Calculated properties

* glassy tantalum lanthanum hafnium oxide (Ta$_{0.39}$La$_{0.33}$Hf$_{0.28}$O$_{2.03}$): r²SCAN (remark: a learned potential made the glass) dielectric constant κ (static) 19.8
* glassy Te-Si (18 at.% Si, balance Te): a learned potential mass density (ρ) 4.964 g/cm³, atomic number density 27.26 atoms/nm³, mean number of nearest neighbours per atom 2.515
* glassy boron barium oxide (B$_{0.66}$Ba$_{0.34}$O$_{1.33}$): r2SCAN with HSE06's shift (remark: a learned potential made the glass) calculated optical band gap E$_{g}$ from the Tauc plot 6.13 eV, optical constant n at 633 nm 1.630
* glassy SiBaCaON (22.8 at.% Si, 12.6 at.% Ba, 5.3 at.% Ca, 51 at.% O and 8.3 at.% N): r²SCAN (remark: a learned potential made the glass) dielectric constant κ (static) 10.0
* glassy SiAlON (26.3 at.% Si, 14.2 at.% Al, 31 at.% O and 28.6 at.% N): r²SCAN (remark: a learned potential made the glass) dielectric constant κ (static) 7.48
* amorphous Ti80Sr13Ta7 oxide: r2SCAN with HSE06's shift (remark: a learned potential made the glass) calculated optical band gap E$_{g}$ from the Tauc plot 4.21 eV, optical constant n at 633 nm 2.308
* amorphous Si65H24C11 at 2.279 g/cm³: r2SCAN+rVV10 (remark: a learned potential made the glass) elastic modulus (E) 110 GPa, average bond length 2.254 Å, formation energy E$_{f}$ 0.194 eV/atom, hydrostatic stress (compression positive) 2.8 GPa
* glassy titanium lanthanum hafnium oxide (Ti$_{0.5}$La$_{0.42}$Hf$_{0.08}$O$_{1.79}$): r2SCAN+rVV10 (remark: a learned potential made the glass) mass density (ρ) 5.498 g/cm³, elastic modulus (E) 101 GPa, average coordination number of the cations 6.36, average bond length 2.232 Å, formation energy E$_{f}$ -3.59 eV/atom
* melt-quenched amorphous Fe$_{7}$Si$_{2}$P: r²SCAN (remark: a learned potential made the glass) mass density (ρ) 6.736 g/cm³, mean number of nearest neighbours 12.0, average bond length 2.548 Å, formation energy E$_{f}$ -0.124 eV/atom
* glassy niobium titanium oxide (Nb$_{0.59}$Ti$_{0.41}$O$_{2.295}$): r²SCAN (remark: a learned potential made the glass) dielectric constant κ (static) 27.2
* glassy silicon aluminum tellurium oxide (Si$_{0.31}$Al$_{0.05}$Te$_{0.64}$O$_{1.975}$): r2SCAN+rVV10 (remark: a learned potential made the glass) mass density (ρ) 4.610 g/cm³, elastic modulus (E) 51.5 GPa, average coordination number of the cations 4.04, average bond length 1.846 Å, formation energy E$_{f}$ -1.75 eV/atom
* amorphous Zn75W13In12 oxide: r²SCAN (remark: a learned potential made the glass) dielectric constant κ (static) 15.5